DFT results

- an extra F atom in amorphous W2N, in one cell, at the most stable site, with nearby atoms W 2.14, W 2.19, W 2.46, W 2.70 Å away, without zero-point energy: PBEsol on rescaled r2SCAN geometries (remark: not checked against measurements; a cell of the glass isn't fully settled; a most stable site has a host atom moved to another place, and a lower one may have been missed; a learned potential made the glass) solution energy at the most stable site (per atom, from F2 gas) -3.11 eV
- AuAl2 in Fm-3m, Ga migration by the vacancy mechanism, on Al's site, paired with a vacancy of Al: PBEsol on r2SCAN geometries (remark: the same calculation in r2SCAN missed its lab check) activation energy of diffusion at a fixed vacancy concentration 0.89 eV
- cleavage of the Si-C bond of SiF3-C2H5 by water in aqueous solution, with SiF3-C2H5 as a cluster model of a low-k film as made or after a plasma, associative pathway in pure water, 3 extra explicit H2O: r2SCAN-D4/SMD//B3LYP-D4 (remark: this method missed its lab check) Gibbs energy barrier at 25 °C (largest rise from the reactants or any minimum reached first) 128.9 kJ/mol, log10 of the Eyring rate per bond in s⁻¹ (25 °C, in pure water) -9.8
- silicon-I, substitutional zinc next to the chromium interstitial (Zn_Si–Cr_i), net spin moment: 3 μB for charge +1, 4 μB for charge 0: HSE06 (remark: such values missed their lab check) relaxation energy (charge +1, from the geometry of charge 0) 0.10 eV, Huang Rhys factor (charge +1, from the geometry of charge 0) 4.7, effective phonon energy (charge +1, along the +1/0 configuration coordinate) 21 meV, relaxation energy (charge 0, from the geometry of charge +1) 0.10 eV, Huang Rhys factor (charge 0, from the geometry of charge +1) 4.6, effective phonon energy (charge 0, along the +1/0 configuration coordinate) 22 meV
- amorphous phase of In-Ga-Zn-O with 1:1:2 cation stoichiometry, Ga atom (bonded to 4 O; 3.60 Å from the defect) at interstitial H (charge -1; as H on metal; nearest metals Zn at 1.6 Å, Ga at 1.8 Å, Zn at 2.9 Å, Ga at 3.0 Å and Ga at 3.3 Å): r²SCAN (remark: not checked against measurements; a learned potential made the glass; usually not the lowest form at this charge; includes a lasting rearrangement of the glass; without the cell's charged background, about 0.2 eV higher per unit of positive charge; with the core hole its sign may differ) initial-state Ga 1s binding-energy shift (relative to its element's mean in the defect-free film) -0.23 eV, initial-state Ga 1s binding-energy shift (relative to the same atom without the defect) -0.43 eV
- amorphous SiO2 with a surface OH density of 4.1 nm⁻², band of the symmetric C-H stretch of CH3 bonded to N (one mode per cell) at the reacting site after the step O-H* + (O)2Hf(NEtMe)2* → (O)3Hf(NEtMe)* + HNEtMe (earlier: Hf(NEtMe)4 binds at O-H and loses NEtMe as HNEtMe, then the grafted group loses NEtMe as HNEtMe to another O-H), slab model with a cell area of 1.5 nm²: PBEsol (remark: one small patch, and a learned potential made the glass; the product may have lower forms) mean length of the stretching bonds 1.108 Å
- C54-TiSi2(111) surface step Si2Cl6(a) → SiCl2SiCl3(a) + Cl(a) (Si-terminated, 8.8 CH3/nm² preadsorbed), periodic surface cell of 1.36 square nanometres: rev-vdW-DF2 (remark: the surface itself rearranges; may include a further rebuilding of the surface; the barrier may be too low, as DFT didn't follow the whole path) Si-Cl distance in the transition state (breaking bond) 2.62 Å, magnitude of the transition state's imaginary frequency (rigid slab) 133 cm-1, net Bader charge on the adsorbate in the transition state -0.69 e, zero-point correction to the forward barrier -0.04 eV
- W(001)/orthorhombic Hf0.5Zr0.5O2/W(001) stack with 6.0 extra O atoms per nm², Zr atom (bonded to 7 O at 2.04 to 2.49 Å; 2.9 Å from the defect's centre; 2.4 Å into the orthorhombic Hf0.5Zr0.5O2 from the electrode's outer plane that the polarization points towards) at a W vacancy (in the electrode's outer plane that the polarization points towards) in a stack: r²SCAN (remark: one small model of the interface; the stack has a lower, rebuilt form; includes a wider rearrangement of the stack; atoms move off their sites) Bader charge of Zr (ground state) 2.66 e, gain of electrons on the atom with a core hole (in the bands within about 1 eV of the Fermi level) 0.92
- post-reaction adduct of the gas-phase exchange reaction RhCl3 + Al(N(CH3)2)3 → Rh(N(CH3)2)Cl2 + Al(N(CH3)2)2Cl, spin multiplicity 1: ωB97X-D3(BJ) Rh-N distance (additional bond between the two reactants) 2.03 Å, Rh-N Mayer bond order (additional bond between the two reactants) 0.58, Cl-Al distance (additional bond between the two reactants) 2.24 Å, Cl-Al Mayer bond order (additional bond between the two reactants) 0.69, total Hirshfeld charge on the first reactant's atoms -0.27 e
- wurtzite gallium nitride, fluorine interstitial next to the hydrogen interstitial (F_i–H_i), net spin moment: 0 μB for charge +2, 1 μB for charge +1: HSE06 (remark: the same atoms are lower as another defect; it has rearranged away from the named sites; one vibration describes it poorly; such values missed their lab check) effective phonon energy (charge +2, along the +2/+1 configuration coordinate) 48 meV, effective phonon energy (charge +1, along the +2/+1 configuration coordinate) 32 meV
- the reaction (CH3)2NNH2* → N(CH3)2* + NH2* on Ru(0001) precovered with 1.3 dmbd per nm², 1.59 nm² cell, dmbd: 2,3-dimethylbutadiene: RPBE//rev-vdW-DF2 (remark: the clean surface's cell may differ in width) energy of the transition state less that on the clean surface, both relative to the gas 0.43 eV
- gas-phase oxidative addition of Si2H6 to RhCl3 to form Rh(SiH3)2Cl3: transition-state theory with Eckart tunneling on PW6B95-D3(BJ)//ωB97X-D3(BJ) (remark: the same calculation in ωB97M-V missed its lab check on rates; in ωB97M-V at 300 °C it's limited by collisions, so only an upper bound; a ground state's spin is unsure; one step's saddle wasn't found in DFT; needs a change of spin, so may be far slower; overstated, as the saddle lies below the reactants; may be far slower at low pressure; a path in another spin may be far faster) log10 of the rate constant in cm³ molecule⁻¹ s⁻¹ (100 °C, triplet path, high-pressure limit) -9.5, log10 of the rate constant in cm³ molecule⁻¹ s⁻¹ (200 °C, triplet path, high-pressure limit) -9.4, log10 of the rate constant in cm³ molecule⁻¹ s⁻¹ (300 °C, triplet path, high-pressure limit) -9.4, log10 of the rate constant in cm³ molecule⁻¹ s⁻¹ (400 °C, triplet path, high-pressure limit) -9.4